Computed values

Compound & Symmetry & Theory & Result \\
\hline
SrGa2HfO6 & R32 & DFT-PBEsol & computed smallest direct gap 3.393 eV \\
LaGaGe & P$\bar{6}$m2 & DFT-PBE & formation energy -0.7 eV per atom \\